[r²SCAN] trigonal Pd6BC (space group P312): V/N = 13.2 Å³/atom
[GGA-PBEsol] monoclinic CuAgNiCo5 (space group P2), neutral Ni vacancy defect, 32 atoms/cell: near-Fermi-level density of states (DOS, window half-width ≈ 0.4 eV) = 1.140 states/eV per atom, spin polarisation near the Fermi level = -71.12 %, net μ_spin per cell = 35.4 μ_B, largest local spin magnetic moment μ_spin = 1.783 μ_B